DFT results

triclinic Na2CuInF8 in P-1, triclinic | r2SCAN meta-GGA | electron density of states mass 19 m_e | effective density of conduction states at 300 K 2.1e+21 per cm³ | distance to the next conduction band 4.13 eV | hole mass 13 m_e | hole density of states mass 15 m_e | effective density of valence states at 300 K 1.5e+21 per cm³
trigonal GaSnAsO6 in P-31c, trigonal | r2SCAN meta-GGA | electron density of states mass 0.23 m_e | effective density of conduction states at 300 K 2.8e+18 per cm³ | distance to the next conduction band 2.86 eV | hole mass 4.5 m_e | hole density of states mass 12 m_e | effective density of valence states at 300 K 1e+21 per cm³
monoclinic SrBiO(BO3) in P2_1/c, monoclinic | r2SCAN meta-GGA | electron density of states mass 1.1 m_e | effective density of conduction states at 300 K 3e+19 per cm³ | distance to the next conduction band 0.18 eV | hole mass 2.3 m_e | hole density of states mass 6.4 m_e | effective density of valence states at 300 K 4e+20 per cm³
triclinic C22H18CdN8O8 in P-1, triclinic | r2SCAN+rVV10 | electron density of states mass 6.8 m_e | effective density of conduction states at 300 K 4.5e+20 per cm³ | distance to the next conduction band 0.07 eV | hole mass 13 m_e | hole density of states mass 12 m_e | effective density of valence states at 300 K 1.1e+21 per cm³
orthorhombic MnO(OH) in Pnma, orthorhombic | r2SCAN+U | electron density of states mass 5.2 m_e | effective density of conduction states at 300 K 2.9e+20 per cm³ | distance to the next conduction band of its spin 0.00 eV | hole mass 4.5 m_e | hole density of states mass 5.3 m_e | effective density of valence states at 300 K 3e+20 per cm³
Ba2Sr3CaMg2Si4O16 in Pm | r2SCAN meta-GGA | electron density of states mass 0.44 m_e | effective density of conduction states at 300 K 7.2e+18 per cm³ | distance to the next conduction band 0.38 eV | hole mass 4.3 m_e | hole density of states mass 7.4 m_e | effective density of valence states at 300 K 5.1e+20 per cm³
triclinic CaZn3V4O12 in P-1, triclinic | r2SCAN+U | electron density of states mass 2.1 m_e | effective density of conduction states at 300 K 7.6e+19 per cm³ | distance to the next conduction band of its spin 0.01 eV | distance to the conduction bottom of the other spin 0.41 eV | hole mass 5.1 m_e | hole density of states mass 4.6 m_e
trigonal KMgIrH6 in P312, trigonal | r2SCAN meta-GGA | electron density of states mass 1.7 m_e | effective density of conduction states at 300 K 5.5e+19 per cm³ | distance to the next conduction band 1.47 eV | hole mass 19 m_e | hole density of states mass 34 m_e | effective density of valence states at 300 K 4.9e+21 per cm³
orthorhombic CrAsS in Pca2_1, orthorhombic | r2SCAN meta-GGA | electron density of states mass 1.6 m_e | effective density of conduction states at 300 K 5.3e+19 per cm³ | distance to the next conduction band of its spin 0.00 eV | distance to the conduction bottom of the other spin 0.23 eV | hole mass 0.80 m_e | hole density of states mass 2.0 m_e
tetragonal ZrS in I4_1md, tetragonal | r2SCAN meta-GGA | electron density of states mass 1.6 m_e | effective density of conduction states at 300 K 4.9e+19 per cm³ | distance to the next conduction band 0.34 eV | hole mass 0.16 m_e | hole density of states mass 0.41 m_e | effective density of valence states at 300 K 6.5e+18 per cm³
Bi2FeGaO6 in P1 | r2SCAN+U | electron density of states mass 0.50 m_e | effective density of conduction states at 300 K 8.8e+18 per cm³ | distance to the next conduction band of its spin 0.27 eV | hole mass 1.5 m_e | hole density of states mass 2.0 m_e | effective density of valence states at 300 K 7.2e+19 per cm³
monoclinic Ce(CN2)Cl in P2_1/m, monoclinic | r2SCAN meta-GGA | electron density of states mass 43 m_e | effective density of conduction states at 300 K 7.2e+21 per cm³ | distance to the next conduction band of its spin 0.00 eV | hole density of states mass 43 m_e | effective density of valence states at 300 K 7e+21 per cm³ | distance to the next valence band of its spin 0.00 eV
monoclinic AsOF in P2_1/c, monoclinic | r2SCAN+rVV10 | electron density of states mass 3.0 m_e | effective density of conduction states at 300 K 1.3e+20 per cm³ | distance to the next conduction band 0.40 eV | hole mass 2.0 m_e | hole density of states mass 3.1 m_e | effective density of valence states at 300 K 1.4e+20 per cm³
rhombohedral MgTe6O13 in R-3, rhombohedral | r2SCAN meta-GGA | electron density of states mass 5.1 m_e | effective density of conduction states at 300 K 2.9e+20 per cm³ | distance to the next conduction band 0.05 eV | hole mass 5.2 m_e | hole density of states mass 10 m_e | effective density of valence states at 300 K 8e+20 per cm³
monoclinic Ga2S3 in P2_1/c, monoclinic | r2SCAN meta-GGA | electron density of states mass 1.0 m_e | effective density of conduction states at 300 K 2.7e+19 per cm³ | distance to the next conduction band 0.05 eV | hole mass 1.4 m_e | hole density of states mass 1.5 m_e | effective density of valence states at 300 K 4.5e+19 per cm³
RbCuMnS2 in I-4m2 | r2SCAN meta-GGA | electron density of states mass 0.90 m_e | effective density of conduction states at 300 K 2.1e+19 per cm³ | distance to the next conduction band of its spin 0.18 eV | hole mass 1.5 m_e | hole density of states mass 3.2 m_e | effective density of valence states at 300 K 1.5e+20 per cm³
TaMnIrAl in F-43m | r2SCAN meta-GGA | electron density of states mass 0.61 m_e | effective density of conduction states at 300 K 1.2e+19 per cm³ | distance to the next conduction band 0.66 eV | hole mass 0.67 m_e | hole density of states mass 1.3 m_e | effective density of valence states at 300 K 3.7e+19 per cm³
monoclinic CaCd5O6 in C2/m, monoclinic | r2SCAN meta-GGA | electron density of states mass 0.21 m_e | effective density of conduction states at 300 K 2.4e+18 per cm³ | distance to the next conduction band 4.64 eV | hole mass 1.4 m_e | hole density of states mass 3.5 m_e | effective density of valence states at 300 K 1.6e+20 per cm³
monoclinic MnGa2I2Cl6 in C2/m, monoclinic | r2SCAN+U+rVV10 | electron density of states mass 0.42 m_e | effective density of conduction states at 300 K 6.7e+18 per cm³ | distance to the next conduction band of its spin 0.57 eV | distance to the conduction bottom of the other spin 0.17 eV | hole mass 7.2 m_e | hole density of states mass 8.3 m_e
triclinic RbNTeO3F4 in P-1, triclinic | r2SCAN meta-GGA | electron density of states mass 8.9 m_e | effective density of conduction states at 300 K 6.7e+20 per cm³ | distance to the next conduction band 0.01 eV | hole density of states mass 20 m_e | effective density of valence states at 300 K 2.3e+21 per cm³ | distance to the next valence band 0.04 eV
Na2ScInSe4 in P2/m | r2SCAN meta-GGA | electron density of states mass 0.50 m_e | effective density of conduction states at 300 K 9e+18 per cm³ | distance to the next conduction band 1.34 eV | hole mass 0.84 m_e | hole density of states mass 3.8 m_e | effective density of valence states at 300 K 1.9e+20 per cm³
rhombohedral CsLi6TaO6 in R-3m, rhombohedral | r2SCAN meta-GGA | electron density of states mass 3.9 m_e | effective density of conduction states at 300 K 1.9e+20 per cm³ | distance to the next conduction band 0.24 eV | hole mass 2.0 m_e | hole density of states mass 2.1 m_e | effective density of valence states at 300 K 7.9e+19 per cm³
orthorhombic Li4Ba2SrP4 in Immm, orthorhombic | r2SCAN meta-GGA | electron density of states mass 1.6 m_e | effective density of conduction states at 300 K 5.3e+19 per cm³ | distance to the next conduction band 0.48 eV | hole mass 0.49 m_e | hole density of states mass 0.76 m_e | effective density of valence states at 300 K 1.7e+19 per cm³
Ag2Mg2TeO6 in C2/m | r2SCAN meta-GGA | electron density of states mass 0.54 m_e | effective density of conduction states at 300 K 9.9e+18 per cm³ | distance to the next conduction band 2.99 eV | hole mass 1.9 m_e | hole density of states mass 2.5 m_e | effective density of valence states at 300 K 1e+20 per cm³